[DFT (PBE)] DyNbS4 in I-4m2: N(E) within ~0.2 eV of E_F = 2.184 states/eV per atom, spin polarization P close to the Fermi level = -96.79 %, largest local spin magnetic moment μ_spin = 4.861 μB